InMgNiSc$_{2}$ (Cmcm, No. 63) / MACE-MPA-0 (machine-learned potential) (remark: doubtful: the cell and its end members may not have kept one structure) / energy of mixing from Mg2Sc2Ni and In2Sc2Ni in the I4/mmm structure -55.52 meV/atom